DFT results

Q: What does HSE06//r²SCAN+rVV10 give for the removal of one surface atom as SiCl(g) on 2×1-reconstructed Si<sub>0.5</sub>Ge<sub>0.5</sub>(100) surface, one H per dimer atom, after 3.3 H per square nanometre are replaced by Cl (A = 1.23 nm² per surface cell) (remark: not checked against measurements; an upper bound; one random arrangement of the alloy)?
A: The E<sub>removal</sub> (easiest site found, any ligands from the surface) is 5.53 eV.

Task: estimate the rev-vdW-DF2//r²SCAN+rVV10 result for the removal of one surface atom as Cu(g) on initially unpassivated copper (111) surface with hydrogen adsorbed to an areal density of 18.2 atoms/nm² (A = 0.66 nm² per surface cell) (remark: not checked against measurements; an upper bound).
Answer: E<sub>removal</sub> (easiest site found, any ligands from the surface) 4.54 eV

Task: estimate the RPBE//r²SCAN+rVV10 result for the removal of one surface atom as AlI(g) on initially unpassivated aluminum (110) surface with iodine adsorbed to an areal density of 6.7 atoms/nm² (A = 0.90 nm² per surface cell) (remark: not checked against measurements; an upper bound).
Answer: E<sub>removal</sub> (easiest site found, any ligands from the surface) 1.21 eV

Task: estimate the HSE06//r²SCAN+rVV10 result for the removal of one surface atom as SiF(g) on Si(111), with one Cl on each top Si atom, after replacing 7.8 Cl per nm² by F (1.15 nm² cell) (remark: not checked against measurements; an upper bound).
Answer: E<sub>removal</sub> (easiest site found, any ligands from the surface) 6.03 eV

Task: estimate the HSE06//r²SCAN+rVV10 result for the removal of one surface atom as H2O(g) on OH-terminated a-HfO<sub>2</sub> (6.7 OH/nm² before exposure) after taking up 5.0 HCl/nm² (A = 1.20 nm² per surface cell) (remark: not checked against measurements; a rebuilt layer, which a real surface needn't reach; an upper bound; one patch of a glass that a learned potential made).
Answer: E<sub>removal</sub> (easiest site found, any ligands from the surface) 0.49 eV

Q: What does HSE06//r²SCAN+rVV10 give for the removal of one surface atom as ZnF2(g) on fluorinated wurtzite ZnO(0001), with 5.6 bridging F per nm², after replacing 2.8 O per nm² by 2 F each (1.08 nm² cell) (remark: not checked against measurements; a rebuilt layer, which a real surface needn't reach; an upper bound; the polar slab has an unscreened field)?
A: The E<sub>removal</sub> (easiest site found, any ligands from the surface) is 3.15 eV.